Calculations on tetragonal Al$_{3}$CuRh$_{2}$W$_{2}$ (P4mm, no. 99) with PET-MAD-S 1.6 (machine-learned potential) yield a Hill shear modulus of 74.46 GPa, a VRH-averaged elastic modulus E of 196.8 GPa, an elastic tensor component C$_{11}$ of 226.5 GPa, an elastic tensor component C$_{12}$ of 195.5 GPa, an elastic tensor component C$_{13}$ of 124.0 GPa and an elastic tensor component C$_{33}$ of 311.4 GPa.
Calculations on monoclinic AgMgScTe$_{3}$ (Cm, no. 8) with PBEsol yield a volume of 33.0 Å3/atom.
With r2SCAN, we obtain for Al3InTe4 (Pm-3m) a formation energy per atom of -0.24 eV per atom.
With PBEsol+SOC, we obtain for ErAuCu4 (F-43m) a magnetic moment per atom of 0.41 μB/atom.